wurtzite AlAs in P6_3mc, #186, Sn_Al defect, 1 in 18 / DFT-PBEsol / lattice constant a: 4.042 Å / lattice constant c: 6.578 Å / mean distance from the doped site to its 4 nearest neighbours: 2.658 Å / change in volume per atom: 1.512 %